Simulation summary

At the r²SCAN+rVV10 level, OH on the fully Si–H terminated 4H-SiC(0001) surface (adsorbed as the whole molecule, 1.02 per square nanometre) (remark: not checked against measurements; a self-trapped state could be lower; the gap nearly closes, so it's sensitive to the cell and method; at best metastable, as a reacted form is lower in r2SCAN+rVV10) shows an E_ads (negative for stable adsorption) of -0.35 eV.
At the HSE06 ΔSCF on r²SCAN+rVV10 geometries level, a surface Hf atom (bonded to 6 O, and to O of the adsorbate; 1.6 Å below the adsorbate-free surface's top heavy atom) beside intact adsorbed (3-aminopropyl)triethoxysilane on hydroxylated monoclinic HfO2(-111) surface (2.3 terminal OH/nm², 2.3 bridging OH/nm²) (areal coverage of 0.76 per square nanometer) (remark: its lab check passed, but had no case like this; partly dissociated, with a bond stretched by over 18%; its calibration, in a metal, may not carry over; a bond of the surface opens; less sure for a transition metal in a compound) shows a binding energy Eb of the hafnium 4f7/2 level with respect to the vacuum level of the surface without adsorbates (calibrated to one measured line) of 21.17 eV.